When yttrium-doped HfO₂ in the polar Pca2_1 phase, Y on 6.25% of cation sites with compensating V_O on 1.56% of O sites ((111) film, equibiaxial strain +2%, one SQS realization, cell contents Hf₃₀Y₂O₆₃) is calculated with r2SCAN+rVV10, the mean Bader charge on Y atoms is 2.24 e, the mean Bader charge on Hf atoms is 2.73 e and the mean Bader charge on O atoms is -1.37 e.